Simulation summary

Q: What does GGA-PBEsol give for Mo$_2$Re (space group Fmmm, orthorhombic) (-1% (001) biaxial strain)?
A: The longest Mo–neighbour distance in the first coordination sphere is 2.716 Å and the perpendicular strain ε$_⊥$ along the (001) normal is 0.956 %.